| compound | symmetry | system | method | remark | WF [eV] |
|---|---|---|---|---|---|
| Ti2MoS6 | - | sheet | WC | - | 6.08 |
| GaMo2C MAX phase(10-10) | P6_3/mmc | 5.3 Å film | HSE06 | - | 4.49 |
| VTi2Si2Ge(0 1 0) | Cmmm | 10.7 Å film | optB88-vdW | - | 3.75 |
| Fe2RuZr3(1 0 1) | P4/mmm | 6.0 Å film | r2SCAN | doubtful | 3.63 |